First-principles data

the reaction O2* → 2 O* on Ru(0001) precovered with 5.9 Cl per nm², 1.02 nm² cell by harmonic transition-state theory on optB88-vdW//rev-vdW-DF2 (remark: the same calculation in rev-vdW-DF2 missed its lab check on clean surfaces' barriers; any barrier to entering the layer is left out) → common logarithm of the reaction probability per surface collision from the gas phase at 300 °C, layer blocking not included 0.0
surface reaction (CH$_{3}$)$_{3}$CNH$_{2}$_ads → CH$_{3}$C(CH$_{2}$)(CH$_{3}$)NH$_{2}$_ads + H_ads on Mo(110) with 2.7 × 10¹⁴ cm⁻² of preadsorbed CH$_{2}$CHCH$_{2}$, 1.12 nm² cell by harmonic transition-state theory on r2SCAN+rVV10//rev-vdW-DF2 (remark: the same calculation in rev-vdW-DF2 missed its lab check on clean surfaces' barriers; any barrier to entering the layer is left out; may be too fast, as any rise to the separated fragments isn't counted) → common logarithm of the reaction probability per surface collision from the gas phase at 300 °C, layer blocking not included -1.0